DFT results

## hydroxyl-terminated α-Al2O3(0001) (15.3 μ-OH/nm²), band of the rock of SiH2 bonded to Cl and O (mixed with the twist of SiH2 bonded to Cl and O; one mode per cell) at the reacting site after the step O-H* + SiH2Cl2 → O-SiH2Cl* + HCl, 1.4 nm² supercell
PBEsol results
remark: not checked against measurements; the product may have lower forms; rough, from few k-points
absolute IR intensity A per cell (E ∥ surface, both directions summed): 170 km/mol

## α-cristobalite SiO2(101) with a single-silanol density of 4.9 nm⁻², band of the symmetric Si-H stretch of SiH2 bonded to I and O (one mode per cell) at the reacting site before the step O-SiH2I* + H2O → O-SiH2(OH)* + HI (earlier: SiH2I2 binds at O-H and loses I as HI), 1.6 nm² supercell
PBEsol results
remark: not checked against measurements
infrared band strength per cell for out-of-plane polarisation: 4.7 km/mol

## (0001) surface of β-Si3N4 bearing 6.0 NH2 and 6.0 NH per square nanometer, band of the Hf-O stretch of O bonded to C and Hf (mixed with the torsion of NH2 bonded to Si; one mode per cell) at the reacting site after the step N-H* + Hf(MeCp)2Me(OMe) → N-Hf(MeCp)2(OMe)* + CH4, 1.5 nm² supercell
r2SCAN+rVV10 results
remark: not checked against measurements; the product may have lower forms; less sure, as it couples to atoms that were held
infrared band strength per cell for out-of-plane polarisation: 1.4 km/mol

## otherwise H-terminated Si(001)-2×1, band of the rock of GeH3 bonded to Ge (4 modes per cell) at the reacting site after the step Ge2H6(g) → GeH3* + GeH3* (at neighbouring atoms of two dimers in one row (bare Ge and bare Ge)), 2.4 nm² supercell
rev-vdW-DF2 results
remark: not checked against measurements; the product may have lower forms
infrared band strength per cell for out-of-plane polarisation: 1.8 km/mol